Calculated properties

## La6SbP2Te3 [No. 12]
r2SCAN+rVV10 results
imaginary dielectric function ε_2 (interband only) at 3 eV: 7.4
imaginary dielectric function ε_2 (interband only) at 5 eV: 8.6

## Sr3Au2Sb2 [No. 12]
r2SCAN+rVV10 results
imaginary dielectric function ε_2 (interband only) at 0.5 eV: 12
imaginary dielectric function ε_2 (interband only) at 0.75 eV: 7.6
imaginary dielectric function ε_2 (interband only) at 1 eV: 7.0
imaginary dielectric function ε_2 (interband only) at 1.25 eV: 10
imaginary dielectric function ε_2 (interband only) at 1.5 eV: 12
imaginary dielectric function ε_2 (interband only) at 2 eV: 7.0

## Mg4NiAg2 [R-3m]
r²SCAN results
imaginary dielectric function ε_2 (interband only) at 3 eV: 8.3
imaginary dielectric function ε_2 (interband only) at 5 eV: 2.5

## HfPtGa5 [No. 123]
r²SCAN results
imaginary dielectric function ε_2 (interband only) at 0.5 eV: 66
imaginary dielectric function ε_2 (interband only) at 0.75 eV: 48
imaginary dielectric function ε_2 (interband only) at 1 eV: 38
imaginary dielectric function ε_2 (interband only) at 1.25 eV: 32
imaginary dielectric function ε_2 (interband only) at 1.5 eV: 22
imaginary dielectric function ε_2 (interband only) at 2 eV: 24